LDA gives Ga2NSb (space group P-4m2) a density of states within about 0.2 eV of the Fermi level of 0.446 states/eV per atom and a mean Fermi velocity of 6.486 10⁵ m/s.
PBE predicts that Li2Ag (space group R3m) has a density of states within about 0.2 eV of the Fermi level of 0.365 states/eV per atom and a mean Fermi velocity of 8.787 10⁵ m/s.
r²SCAN predicts that TaWCSi (space group R3m) (+2% (0001) biaxial strain, out-of-plane dimension fixed) has a density of states within about 0.2 eV of the Fermi level of 0.704 states/eV per atom and a mean Fermi velocity of 4.226 10⁵ m/s.
TPSS predicts that WPtP2F2 (space group P3m1) (pressurized to 1.5 GPa) (remark: doubtful) has a density of states within about 0.2 eV of the Fermi level of 0.321 states/eV per atom.
LDA predicts that the Rh-Cu-Al compound RhCuAl6 (space group P-6m2) (pressurized to 2.5 GPa) has a density of states within about 0.2 eV of the Fermi level of 0.335 states/eV per atom.
r2SCAN+rVV10 predicts that diamond-structure Pb has a density of states within about 0.2 eV of the Fermi level of 0.242 states/eV per atom, a mean Fermi velocity of 9.042 10⁵ m/s, a shear modulus (Hill average) of 9.62 GPa, a Young's modulus (Hill average) of 26.22 GPa, an elastic constant C11 of 39.51 GPa and an elastic constant C12 of 28.20 GPa. Experimentally, Pb (Fm-3m) has a shear modulus of 5.4 GPa and a Young's modulus of 16 GPa (thin rod).
PBEsol predicts that LaMnCoGe2 (space group I-4m2) (remark: not the ground state) has a density of states within about 0.2 eV of the Fermi level of 0.862 states/eV per atom, a spin polarisation near the Fermi level of -19.20 % and a largest spin moment on one atom of 2.564 μB.
PBEsol predicts that IrCo2NiAl4 (space group Pmmm) has a density of states within about 0.2 eV of the Fermi level of 0.457 states/eV per atom, a spin polarisation near the Fermi level of 11.02 % and a largest spin moment on one atom of 0.337 μB.